Computed values

Task: estimate the PBEsol on r2SCAN+rVV10 geometries result for a shorted Hf0.5Zr0.5O2-based FeCAP (Pca21 phase, (111) orientation) with Ir(111) electrodes (6 cation planes thick, ordered alloy, fcc Ir strained to fit the film, abrupt single-domain model, polarization counted from cubic fluorite, with 1/2 O added for each outermost cation at its top interface, polarized away from the top interface) (remark: not checked against measurements; includes any change in the interface's reconstruction).
Answer: energy of the oxidized interface relative to the stoichiometric one (uncorrected, referenced to O2 at 0 K) -1.31 eV per O added